{"compound": "low-density a-InGaZnO4 (ρ = 5.53 g/cm³)", "system": "Zn atom (bonded to 4 O; 3.24 Å from the defect) at an O vacancy holding one H (charge -1; as H on metal; the missing O was bonded to 3 In and 1 Ga; nearest metals Zn at 1.4 Å, In at 1.8 Å, In at 2.3 Å, Ga at 3.0 Å and Ga at 3.5 Å)", "method": "DFT-r2SCAN", "remark": "not checked against measurements; a learned potential made the glass; metals trap two of the electrons, and in HSE06 such forms are almost never as stable as charge +1; includes a lasting rearrangement of the glass; without the cell's charged background, about 0.2 eV higher per unit of positive charge; with the core hole its sign may differ", "initial-state Zn 1s core-level binding energy shift relative to the Zn average in the defect-free film [eV]": -0.26, "change in the atom's initial-state Zn 1s binding energy on introducing the defect [eV]": -0.21}